At the B3LYP-D4/C-PCM level, the second transition state in the aqueous cleavage of the Si-N bond of SiF3-NHSiH3 (a cluster model of silicon nitride) by HF (2 further explicit waters, etchant at 1 mol/L, associative path; at this point: H transfer) shows a Si–N distance to the leaving group of 1.783 Å and a magnitude of the imaginary wavenumber of 784 cm^-1.
According to B3LYP-D4/C-PCM, the fifth transition state in the aqueous cleavage of the Si-N bond of Si(OSiH3)(NH2)2-NHSiH3 (a cluster model of silicon oxynitride) by H2F3⁻ (3 further explicit waters, etchant at 1 mol/L, associative path; at this point: H transfer) has a Si–N distance to the leaving group of 1.963 Å and a magnitude of the imaginary wavenumber of 1001 cm^-1.